Computed values

Y3MgIn3Te8 (R-3m) by r2SCAN+rVV10 => states at the Fermi level per eV per atom of its element (Y 4d) 0.46, states at the Fermi level per eV per atom of its element (In 5s) 0.74, states at the Fermi level per eV per atom of its element (In 5p) 0.031, states at the Fermi level per eV per atom of its element (Te 5s) 0.021, states at the Fermi level per eV per atom of its element (Te 5p) 0.32
Nb4NiBi2 (I4/mcm) by DFT (r2SCAN) => plasma frequency 2.68 eV, rms Fermi velocity 2.49 ×10⁵ m/s, resistivity times mean free path 18.2 ×10⁻¹⁶ Ω m², lowest plasma frequency 2.09 eV, highest plasma frequency 3.59 eV, resistivity times mean free path along best axis 10.7 ×10⁻¹⁶ Ω m²
MoNi5Cu2 (I4/mmm) by DFT (r2SCAN) => states at the Fermi level 0.95 per eV per atom
Rb2AgCaBr6 (P4/mmm) by r2SCAN+rVV10 => nearest neighbours (Ag–Br) 2.64 Å, nearest neighbours (Ca–Br) 2.75 Å, nearest neighbours (Rb–Br) 3.78 Å
KCuUS4 (P-1) by DFT (r2SCAN) => hole mass (at 10° from the normal to the ab plane) 4.1 m_e, hole mass (at 14° from a) 9.0 m_e, hole mass (at 16° from the normal to the ac plane) 32 m_e
Ba2Ti6O11N2 (C2/m) by DFT (r2SCAN) => nearest neighbours (Ti–O) 1.83 Å, nearest neighbours (Ti–N) 1.94 Å, nearest neighbours (Ba–O) 2.67 Å
Cm2SnS5 (Pbam) by DFT (r2SCAN) => electron mass (along c) 0.19 m_e, electron mass (along b) 0.21 m_e, electron mass (along a) 0.40 m_e
tetradymite (Bi2Te2S) (R-3m) by r2SCAN+rVV10 => band centre from the valence band top (filled shells, Te 5p) -2.18 eV, electrons per atom (filled shells, S 3p) 4.7, band centre from the valence band top (filled shells, S 3p) -2.73 eV
MgZn2Br6·6H2O (Immm) by r2SCAN+rVV10 shifted to the HSE06 gap => refractive index at 589 nm (along a) 1.70, refractive index at 589 nm (along b) 1.71, refractive index at 589 nm (along c) 1.73
OsBr3Cl2 (P-1) by r2SCAN+rVV10 => energy of formation -0.40 eV per atom
Rb2UCl5F (Cm) by r2SCAN+U => other spins edge below the valence band top 1.79 eV, other spins edge above the conduction band bottom 0.78 eV
PdCu3 (I4/mmm) by DFT (r2SCAN) => colour CIELAB (L*) 83, colour CIELAB (a*) 1, colour CIELAB (b*) 6, colour CIELAB (C*) 6
Mg(VO)2(PO4)2·4H2O (I4/m) by r2SCAN+U => shear modulus 32.9 GPa, Young's modulus 86.7 GPa, Poisson ratio 0.32, density 2.66 g/cm³, hydrostatic bulk modulus 78.4 GPa, universal anisotropy index 1.2
CsNiHfS3 (Cmcm) by hybrid DFT (HSE06) => calculated band gap 1.14 eV
Fe3Co (I4/mmm) by DFT (r2SCAN) (remark: metallic, and in good metals electrons carry most of the heat) => bulk over shear modulus 1.92, longitudinal sound speed 6.41 km/s, transverse sound speed 3.56 km/s, mean sound speed 3.96 km/s, Debye temperature 523 K, minimum lattice thermal conductivity 1.5 W/(m K)
HfZrSb (P4/nmm) by DFT (r2SCAN) => mean Bader charge (Hf) 0.61 e, mean Bader charge (Zr) 1.22 e, mean Bader charge (Sb) -1.83 e